With r2SCAN+rVV10, we obtain for Zr$_5$Sb$_4$ in P6$_3$/mcm a magnetic moment of 0.00 μB/atom.

Calculations on K$_3$GaS$_3$ in P2$_1$/c with DFT (r2SCAN) yield a magnetic moment of 0.00 μB/atom.

With DFT (r2SCAN), we obtain for TiPtZn$_2$ in F-43m a magnetic moment of 0.00 μB/atom.

With r2SCAN+rVV10, we obtain for Ba$_4$Ti$_3$O$_{10}$ in Fmm2 a magnetic moment of 0.00 μB/atom.

With hybrid DFT (HSE06), we obtain for CsNdZnTe$_3$ in Cmcm (remark: 4f moments left out) a magnetic moment of 0.00 μB/atom.

Calculations on Be$_{36}$Ge(CN$_2$)$_{35}$N$_2$ in I-42m with DFT (r2SCAN) yield a magnetic moment of 0.00 μB/atom.

With r2SCANh, we obtain for YHg$_8$Zn$_7$O$_{16}$ in C2/m a magnetic moment of 0.00 μB/atom.

Calculations on Ba$_8$W$_7$N$_{24}$S in P1 with hybrid DFT (HSE06) yield a magnetic moment of 0.00 μB/atom.